ZrIBr in P-3m1
functional: r2SCAN+rVV10
density: 5.93 g/cm³
energy above competing phases: 39 meV/atom
cohesive energy: 4.21 eV/atom

TiMnP in P-62m
functional: r2SCAN meta-GGA
density: 5.74 g/cm³
energy above competing phases: 34 meV/atom
cohesive energy: 4.79 eV/atom
states at Fermi level: 0.49 per eV per atom

Ca2HNaO4Si in P21
functional: r2SCAN meta-GGA
density: 2.55 g/cm³
cohesive energy: 5.21 eV/atom

antiperovskite FeNNi3
functional: r2SCAN meta-GGA
density: 7.87 g/cm³
energy above competing phases: 174 meV/atom
cohesive energy: 4.62 eV/atom
states at Fermi level: 0.97 per eV per atom